r2SCAN on HSE06 geometries predicts that Be at the B position complexed with a missing B atom (BeB–VB) in hexagonal BN (at the measured lattice, charge -1, spin 1/2, about C1 symmetry, nucleus: B with 3 N at 1.42 to 1.50 Å, 4.08 Å from the atom with the most spin) (remark: in a test radical the isotropic part was over 25% off the all-electron value) has an isotropic ¹¹B hyperfine coupling a of 10.8 MHz and an axial ¹¹B hyperfine coupling b (A∥ = a + 2b) of 1.65 MHz.